Calculated properties

formula & symmetry & system & measured & theory & remark & calculated smallest direct gap [eV] \\
\hline
BAlN2 & P3m1 & - & - & GW (G0W0 from PBE) & - & 6.490 \\
K5CsS6 & Amm2 & - & - & HSE06@PBE & - & 2.771 \\
GaBNP & P-6m2 & lattice parameters set to AlBNP values & - & PBE+D3(BJ) & doubtful: the gap is so narrow that the bands may be crossed or inverted & 0.369 \\
LiCl & P63mc & -0.8% uniaxial strain along [0001] & unstrained LiCl (NaCl structure, Fm-3m): band gap = 9.4 eV & r2SCAN meta-GGA & - & 6.517 \\